According to SevenNet-l3i5 (machine-learned potential), rhombohedral Al4 Co2 Ni1 (space group No. 160) (remark: without LO-TO splitting) has a top optical phonon of 409 cm-1.
In experiments on TlCl (Pm-3m), the band gap is 3.22 eV (indirect). According to DFT-HSE06, cubic thallium chloride (TlCl) (space group No. 225) has a theoretical band gap of 3.33 eV.
According to r²SCAN+rVV10+SOC, the hexagonal Hf1 Pd1 Si1 (101̄0) surface (space group No. 189) (18.9 Å thick film) has a density of states within about 0.2 eV of the Fermi level of 0.316 states/eV per atom.
At the DFT-r2SCAN level, the point defect Ti_Si (4-fold site) in hexagonal Ba1 O9 Si4 (space group No. 188) (1 in every 8 substituted) shows a substitution energy of -0.25 eV.
At the DFT-r2SCAN level, a neutral C vacancy (next to 2 Mo, 3 Ti and 1 W) in WTi3Mo2C6 (space group C2/m) (36-atom cell) shows a mean outward shift of the defect site's first shell of neighbours of 0.106 Å and a largest shift of a host atom of 0.140 Å.
According to DFT-r2SCAN, the (001) face of tetragonal aluminum phosphide (AlP) (space group No. 136) (3.9 Å thick film) has an electron affinity of 3.48 eV.
According to mBEEF, the monoclinic Bi1 Fe1 Sc4 (001) surface (space group No. 15) (5.2 Å thick film) has a work function of 3.21 eV.
According to DFT-r2SCAN, MgFe2 (space group Fd-3m) has a lattice constant a of 7.039 Å.
At the DFT (LDA) level, a neutral Sc vacancy (12-fold site) in Sc5NCl8 (space group C2/m) (28-atom cell) (remark: doubtful) shows a net spin moment of the cell of 0.001 μB and a largest spin moment on one atom of 0.000 μB.
At the AM05 level, monoclinic Cd1 Hg3 S1 Se1 Te2 (space group No. 6) (remark: doubtful: it includes the strain energy of another functional's geometry) shows an energy of formation of -0.24 eV/atom.
At the vdW-DF-cx level, the (110) surface of BaLa3 (space group P4/mmm) (5.2 Å film) shows a density of states within about 0.2 eV of the Fermi level of 1.409 states/eV per atom.
At the DFT-r2SCAN level, orthorhombic ordered V₃Sn₀.₂₅Ge₀.₇₅ (space group No. 47) shows a density of states within about 0.4 eV of the Fermi level of 1.159 states/eV per atom.
At the DFT (LDA) level, a (0001) slab of Pd1 Rh1 (~9 Å thick ({0001} of the parent hexagonal lattice)) shows a theoretical band gap of 0.00 eV.
According to r²SCAN-L, the point defect I_Br in monoclinic Ba1 Br2 H2 O7 (space group No. 15) (1 in every 4 substituted) has a theoretical widest gap near the Fermi level of 3.953 eV and a theoretical gap between filled and empty levels of 3.953 eV.
At the DFT-PBEsol level, tetragonal Cu8 Ni2 Rh1 Ru1 (space group No. 139) shows a net moment of 0.08 μB/atom.
At the AM05 level, the point defect V_Hf (q = 0) in tetragonal Hf1 Pt2 Si2 (space group No. 139) (supercell size: 25 atoms) shows a density of states within about 0.4 eV of the Fermi level of 0.530 states/eV per atom.